Computed values

r2SCAN gives a Zn atom (bonded to 5 O; 2.89 Å from the defect) at interstitial H (charge -1; as H on metal; nearest metals Zn at 1.6 Å, In at 1.9 Å, Zn at 2.9 Å, In at 3.1 Å and Ga at 3.2 Å) in amorphous InGaZnO4 (cooled at 270 K/ps) (remark: such values missed their lab check; a learned potential made the glass; usually not the lowest form at this charge) a ⁶⁷Zn quadrupolar coupling constant C_Q of 16.1 MHz and a quadrupolar asymmetry parameter ηQ of 0.86.